Within r²SCAN, ZnNiF₆ in #148 is found to have a calculated minimum direct energy gap of 1.89 eV.